Within r²SCAN+rVV10, HfCp(NMe2)3 adsorbed on bare Ru(0001) (adsorbed without dissociation, 0.99/nm²) is found to have an E_def(surface) of 0.54 eV, an adsorbate deformation energy of 1.91 eV, an adsorbate-slab interaction energy, excluding deformation energies of -5.84 eV and a nonlocal dispersion component of E_ads of -1.61 eV.
EtSH adsorbed on β-Si3N4(0001) with 6.0 OH and 6.0 NH per nm² (adsorbed without dissociation, 0.67/nm²) was studied in r²SCAN+rVV10 (remark: the surface is metastable, as it has a lower form), where its E_def(surface) equals 0.10 eV, its adsorbate deformation energy equals 0.00 eV, its adsorbate-slab interaction energy, excluding deformation energies equals -0.64 eV and its nonlocal dispersion component of E_ads equals -0.26 eV.
WCp2H2 adsorbed on α-cristobalite SiO2(101) with 4.9 single silanols per nm² (coverage 0.61 per nm², intact) was studied in r²SCAN+rVV10, where its E_def(surface) equals 0.31 eV, its adsorbate deformation energy equals 0.03 eV, its adsorbate-slab interaction energy, excluding deformation energies equals -1.44 eV and its nonlocal dispersion component of E_ads equals -0.40 eV.
MeCHO adsorbed on W(110), with half a layer of O in threefold hollows (2×1) (coverage 0.88 per nm², intact) was studied in r²SCAN+rVV10, where its E_def(surface) equals 0.25 eV, its adsorbate deformation energy equals 2.91 eV, its adsorbate-slab interaction energy, excluding deformation energies equals -4.92 eV and its nonlocal dispersion component of E_ads equals -0.39 eV.